DFT results

Within HSE06, C_{i} in 4H-SiC (net spin moment: 0 μB for charge +2, 1 μB for charge +1) is found to have a transition level above valence band (+2/+1) of 1.00 eV and a transition level below conduction band (+2/+1) of 2.14 eV. The Si_{Ga}–Va_{P} center in cubic GaP (minimum-energy configuration at every charge state) was studied in DD-r²SCAN (remark: the pair may not be bound; not checked against measurements), where its transition level above valence band (+2/0) equals 0.85 eV, its pressure coefficient of the transition level's height above the valence band (+2/0) equals -50 meV/GPa and its pressure coefficient of the transition level's depth below the conduction band (+2/0) equals 32 meV/GPa. Zn_{i} in hexagonal La2O3 in P-3m1, no. 164 was studied in DD-RSH-CAM (remark: a lower state may be missing; r2SCAN misplaces the host's 4f levels; a charge may not be stable; the host's gap may be too wide; this method missed its lab check), where its transition level above valence band (-3/-4) equals 6.26 eV and its transition level below conduction band (-3/-4) equals 0.03 eV. Within HSE06, Bi_{Ti} in anatase TiO2 in I41/amd, no. 141 (remark: spin-orbit coupling matters here, and is left out; the host's gap is unsure; this method missed its lab check) is found to have a transition level above valence band (+1/-1) of 2.62 eV and a transition level below conduction band (+1/-1) of 1.06 eV. Within HSE06, Sb on Ta's site in B-Ta2O5 in C2/c (remark: a charge may not be stable; the carriers may be the host's own; the host's gap is unsure) is found to have a transition level above valence band (+2/+1) of 0.28 eV and a transition level below conduction band (+2/+1) of 4.48 eV. Within HSE06 + a hydrogenic model with r²SCAN's band mass, Li_{i} in ordered In0.125Al0.875N in Cm, no. 8 (ordered phase of the alloy) (remark: a lower state may be missing; the host's gap may be too narrow; this method missed its lab check) is found to have a transition level above valence band (+1/0) of 4.50 eV and a transition level below conduction band (+1/0) of 0.05 eV. Within r²SCAN+rVV10, Ti_Pt in free-standing monolayer 1T-PtSe2 (remark: such values missed their lab check) is found to have a transition level above valence band (+1/0) of -0.18 eV, a transition level below conduction band (+1/0) of 1.75 eV, a transition level relative to the vacuum level (+1/0) of -6.13 eV, a transition level above valence band (0/-1) of 1.71 eV, a transition level below conduction band (0/-1) of -0.14 eV and a transition level relative to the vacuum level (0/-1) of -4.24 eV. F substituting for S in free-standing monolayer GaS was studied in r²SCAN+rVV10 + SOC (remark: such values missed their lab check), where its transition level above valence band (+1/0) equals 1.47 eV, its transition level below conduction band (+1/0) equals 1.34 eV, its transition level relative to the vacuum level (+1/0) equals -5.03 eV, its transition level above valence band (0/-1) equals 1.96 eV, its transition level below conduction band (0/-1) equals 0.84 eV and its transition level relative to the vacuum level (0/-1) equals -4.53 eV. Te_Se in free-standing monolayer 1T-SnSe2 was studied in r²SCAN+rVV10 + SOC (remark: such values missed their lab check), where its transition level above valence band (+2/0) equals -0.26 eV, its transition level below conduction band (+2/0) equals 1.34 eV and its transition level relative to the vacuum level (+2/0) equals -6.56 eV. Within G0W0 from r²SCAN + r²SCAN relaxation energies, Mo_{Al} in ordered Ga0.25Al0.75P in P-43m, no. 215 (ordered phase of the alloy) (remark: less sure for a partly filled d or f shell; not converged with the cell's size; not checked against measurements) is found to have a transition level above valence band (0/-1) of 2.25 eV. W adsorbed on free-standing single-layer 2H-MoS2 was studied in dielectric-dependent range-separated hybrid r²SCAN (remark: the same atoms are lower as another defect; a charge is only barely stable; such values missed their lab check), where its transition level above valence band (+2/+1) equals 0.05 eV, its transition level below conduction band (+2/+1) equals 2.70 eV and its transition level relative to the vacuum level (+2/+1) equals -6.61 eV. Ti_Zr in free-standing monolayer 1T-ZrSe2 was studied in HSE06 (remark: the defect holds the carrier little better than the perfect sheet does; such values missed their lab check), where its transition level above valence band (+2/0) equals -0.33 eV, its transition level below conduction band (+2/0) equals 1.53 eV and its transition level relative to the vacuum level (+2/0) equals -6.50 eV. a vacancy of Se beside a vacancy of Se across the layer in free-standing monolayer GeSe (puckered) was studied in r²SCAN+rVV10 + SOC (remark: the same atoms are lower as another defect; an unsure charge correction; such values missed their lab check), where its transition level above valence band (-1/-2) equals 1.81 eV, its transition level below conduction band (-1/-2) equals -0.24 eV and its transition level relative to the vacuum level (-1/-2) equals -3.16 eV. O on an outer site of N in free-standing monolayer WSi2N4 was studied in r²SCAN+rVV10 + SOC (remark: such values missed their lab check), where its transition level above valence band (+1/-1) equals 1.70 eV, its transition level below conduction band (+1/-1) equals 0.53 eV and its transition level relative to the vacuum level (+1/-1) equals -3.52 eV. F_{O} in sinoite (Si2ON2) was studied in r²SCAN with HSE06 band edges (remark: the carriers may be the host's own; the host's gap may be too narrow; the carriers probably lie mostly on the host's atoms; this method missed its lab check), where its transition level above valence band (+1/-1) equals 3.86 eV and its transition level below conduction band (+1/-1) equals 2.75 eV. As_{O} in α-Ga2O3 in R-3c, no. 167 was studied in G0W0 from r²SCAN + r²SCAN relaxation energies (remark: an unsure finite-size correction; the host's gap may be too narrow; not converged with the cell's size; not checked against measurements), where its transition level above valence band (+5/+4) equals 2.60 eV, its transition level above valence band (+4/+3) equals 2.73 eV and its transition level above valence band (+3/+1) equals 3.00 eV. Mo interstitial in a-HfSiO4 (cell average, taking the minimum-energy configuration from each cell) was studied in r²SCAN+rVV10 on r²SCAN geometries (remark: not checked against measurements; a learned potential made the glass), where its transition level above valence band (+4/+3) equals 0.93 eV, its transition level above valence band (+3/+2) equals 2.13 eV and its transition level above valence band (+2/+1) equals 3.04 eV. Be_{Pb} in PbZrO3 in Pbam, no. 55 (4g Wyckoff position, first coordination shell of 4 oxygen atoms at an average distance of 2.50 Å) was studied in r²SCAN with HSE06 band edges (remark: a charge may not be stable; a lower state may be missing; may be too deep; the host's gap is unsure; the carriers probably lie mostly on the host's atoms), where its transition level above valence band (0/-2) equals 3.71 eV and its transition level below conduction band (0/-2) equals 0.15 eV. Within HSE06, P_{Nb} in ferroelectric LiNbO3 (remark: the host's gap is unsure) is found to have a transition level above valence band (+4/+2) of 1.79 eV, a transition level below conduction band (+4/+2) of 3.44 eV, a transition level above valence band (+2/0) of 1.90 eV and a transition level below conduction band (+2/0) of 3.33 eV. Within HSE06, interstitial P in tetragonal BaTiO3 in P4mm (remark: the perfect host is probably unstable at 0 K; a lower state may be missing; a charge may not be stable; the host's gap is unsure; this method missed its lab check) is found to have a transition level above valence band (+3/-1) of 3.33 eV and a transition level below conduction band (+3/-1) of 0.04 eV. Within DD-RSH-CAM + a hydrogenic model with r²SCAN's band mass, Hf_{In} in InSb-I (remark: an unsure finite-size correction; spin-orbit coupling matters here, and is left out; less sure for a partly filled d or f shell; this method missed its lab check) is found to have a transition level above valence band (+1/0) of 0.44 eV and a transition level below conduction band (+1/0) of 0.00 eV. Within HSE06, O_i in amorphous InGaZnO4 (site hosting a peroxide (O₂²⁻) unit at defect charge 0, one O lying 2.16 and 2.40 Å from two In atoms, the other 1.86 Å from Ga and 2.24 Å from In) (remark: a learned potential made the glass; not checked against measurements, and a related check on crystals missed; one site in one model) is found to have a transition level above valence band (0/-2) of 1.11 eV. Within HSE06, C_{i} in zincblende BN (remark: a lower state may be missing; the host's gap may be too narrow; this method missed its lab check) is found to have a transition level above valence band (+2/+1) of 1.07 eV, a transition level below conduction band (+2/+1) of 4.72 eV, a transition level above valence band (+1/0) of 2.39 eV, a transition level below conduction band (+1/0) of 3.40 eV, a transition level above valence band (0/-1) of 4.14 eV and a transition level below conduction band (0/-1) of 1.65 eV. Within HSE06, Fe_S defect in a free-standing 2H-WS2 monolayer (remark: such values missed their lab check) is found to have a transition level above valence band (+1/0) of 0.88 eV, a transition level below conduction band (+1/0) of 1.48 eV, a transition level relative to the vacuum level (+1/0) of -5.23 eV, a transition level above valence band (0/-1) of 2.00 eV, a transition level below conduction band (0/-1) of 0.36 eV and a transition level relative to the vacuum level (0/-1) of -4.11 eV.